We ran HSE06 ΔSCF on r2SCAN+rVV10 geometries on a surface Al atom (bonded to 5 O, and to O of the adsorbate; 1.8 Å below the adsorbate-free surface's top heavy atom) beside intact adsorbed Hf(OMe)4 on amorphous Al2O3 with 7.2 OH per nm² (coverage 0.90 per nm²) (remark: its lab check passed, but had no case like this; one small patch, and a learned potential made the glass; the surface is metastable, as it has a lower form; partly dissociated, with a bond stretched by over 18%; a bond of the surface opens) and found that its E_B(Al 2p3/2) − E_B(substrate Al 2p3/2) is 0.56 eV.
We ran r2SCAN molecular dynamics on a lattice Si atom given an initial recoil energy in SiO2 (α-quartz form, 0 K, 180-atom system, knock-on in the [-0.76 1 -0.24 0.7] direction of an atom with 4 bonded O neighbours, aimed 9° away from one, initial line of flight missing the O site 1.6 Å ahead by 0.2 Å) and found that its peak kinetic energy of the most energetic secondary recoil for a primary recoil of 11.9 eV is 5.6 eV, its peak kinetic energy of the most energetic secondary recoil for a primary recoil of 14.3 eV is 6.9 eV, its peak kinetic energy of the most energetic secondary recoil for a primary recoil of 17.2 eV is 8.6 eV, its peak kinetic energy of the most energetic secondary recoil for a primary recoil of 20.6 eV is 10.7 eV, its peak kinetic energy of the most energetic secondary recoil for a primary recoil of 24.8 eV is 13.3 eV and its peak kinetic energy of the most energetic secondary recoil for a primary recoil of 27.1 eV is 14.7 eV.
When the TiBr4 + AlCl2 → AlBrCl2 + TiBr3 reaction with all species adsorbed on Al-terminated Al3Ti(110) is calculated with RPBE//rev-vdW-DF2 (remark: the program warned about an electronic state), the E_TS − E_IS, with the reactants adsorbed separately as the initial state is 0.35 eV.
We ran r2SCAN-D4//ωB97X-D3(BJ) on the removal of one hydrogen atom from an isolated SnH(NH2)2 molecule to leave Sn(NH2)2 (remark: not checked against measurements) and found that its bond dissociation energy D_0 is 1.17 eV.